DFT results

With DFT (PBEsol), we obtain for Y5NiBi2 in Pnma a bulk modulus of 62 GPa.
Calculations on BaZnSi in P-6m2 with r2SCAN meta-GGA yield a bulk modulus of 48 GPa.
With r2SCAN+U, we obtain for FeGaCrO4 in Imma a bulk modulus of 192 GPa.
Calculations on BiAl5Si2Te4 in C2/m with r2SCAN+D4 yield a bulk modulus of 28 GPa.
With r2SCAN+U, we obtain for PbNiO3 in R3c a bulk modulus of 151 GPa.
In experiments on BaBiO3 (C2/m), the bulk modulus is 157 GPa (high-pressure X-ray diffraction). Calculations on barium bismuth oxide in P-1 with r2SCAN meta-GGA yield a bulk modulus of 87 GPa.
With r2SCAN+U+rVV10, we obtain for Mn3O2(TeO3)2 in C2/c a bulk modulus of 55 GPa.
With r2SCAN meta-GGA, we obtain for KBa4GeSe4 in P-42m a bulk modulus of 30 GPa.
With r2SCAN meta-GGA, we obtain for WNi6Sn in Pmmn a bulk modulus of 219 GPa.
With r2SCAN+rVV10, we obtain for Hg5Cd5Te2S8 in P-4 a bulk modulus of 57 GPa.
With r2SCAN meta-GGA, we obtain for Ta8C5 in P63mc a bulk modulus of 274 GPa.
Calculations on Ni13Pt8Si2B6 in Fm-3m with r2SCAN meta-GGA yield a bulk modulus of 251 GPa.
Calculations on LaAcCoAlO6 in F-43m with r2SCAN meta-GGA yield a bulk modulus of 210 GPa.
Calculations on Ba5(BO3)3Br in C222_1 with r2SCAN+rVV10 yield a bulk modulus of 69 GPa.
Calculations on CoRhGe2 in P21/c with r2SCAN meta-GGA yield a bulk modulus of 157 GPa.
Calculations on CoNi3GaGe3 in R3 with r2SCAN meta-GGA yield a bulk modulus of 160 GPa.